Calculated properties

Al–K pair (neutral atoms, isolated), for the lowest-energy unrestricted determinant found; scalar-relativistic r2SCAN; twice the total spin projection (2S_z) at 0.4 Å 2; twice the total spin projection (2S_z) at 0.45 Å 2; twice the total spin projection (2S_z) at 0.9 Å 2; twice the total spin projection (2S_z) at 1 Å 2; twice the total spin projection (2S_z) at 1.1 Å 2; twice the total spin projection (2S_z) at 1.2 Å 2
silicon at a Σ3 (112)[1-10] symmetrical tilt grain boundary in face-centered cubic aluminum, occupying Al lattice sites, 2.56 solutes per nm²; LAK + Landauer transport (remark: the same calculation in r2SCAN missed its lab check on pure metals' clean boundaries; the solute changed the boundary's structure; may not be converged); additional specific resistance due to the solute -0.014 fΩ m²; specific resistance (resistance × area) 0.336 fΩ m²; electron reflection coefficient R (mean) 31.8 %; Landauer–Büttiker conductance per unit area 0.9456 ×10¹⁵ S/m²
AlCu3 (Pmmn, No. 59), off-stoichiometric with 0.2 at% extra Al, axes chosen so that a < b; r2SCAN + transition-state theory with r2SCAN vibrations (remark: this method missed its lab check on diffusion in compounds; leaves out a mechanism that could be faster; a lower path may exist); diffusion activation energy Q of Al along [010] for net transport, not tracer diffusion, at 300 °C 1.72 eV; log10 D_Al (cm²/s) at 100 °C, ∥ b, net transport, not tracer -27.4; log10 D_Al (cm²/s) at 300 °C, ∥ b, net transport, not tracer -19.4; log10 D_Al (cm²/s) at 400 °C, ∥ b, net transport, not tracer -17.1; frequency factor D_0 of the aluminum net-transport diffusivity (not the tracer value), b-axis direction 5e-05 cm²/s; activation volume of the non-tracer, net-transport diffusivity of Al in the [010] direction 0.82 atomic volumes
NH3 on the (001) face of fluorinated monoclinic ZrO2 with 7.5 bridging F/nm², molecular adsorption, coverage 0.93 nm⁻²; RPBE-D3//r2SCAN+rVV10 (remark: not checked against measurements); E_ads (negative for stable adsorption) -1.26 eV